## Hf$_{2}$Ru (space group I4/mmm, No. 139), on the lattice of Nb2Ru
DFT (r2SCAN) results
density of states N(E) averaged over approximately E$_{F}$ ± 0.2 eV: 0.792 states/eV per atom
Fermi-surface average of v$_{F}$: 4.150 10⁵ m/s

## MgSn$_{2}$Br$_{6}$ (space group C2/m, No. 12)
hybrid DFT (HSE06) results
calculated VBM–CBM gap: 3.25 eV